Calculated properties

Within r²SCAN+rVV10, monoclinic Cs₂Ga₂BiAsO [Cm] is found to have an energy of mixing from Cs2Ga2As2O and Cs2Ga2Bi2O in the C2/m structure of 31.39 meV/atom.